* WMoCSi (P3m1): PET-MAD-S 1.6 (machine-learned potential) (remark: without LO-TO splitting) maximum zone-center phonon frequency (no LO-TO splitting) 641 cm^-1
* BeMoO4 (F-43m): DFT-PBEsol (remark: without LO-TO splitting) maximum zone-center phonon frequency (no LO-TO splitting) 1041 cm^-1
* B2PSb (R3m, #160): LAK (remark: without LO-TO splitting) maximum zone-center phonon frequency (no LO-TO splitting) 766 cm^-1
* hcp Cd: DFT-PBEsol (remark: without LO-TO splitting) maximum zone-center phonon frequency (no LO-TO splitting) 97 cm^-1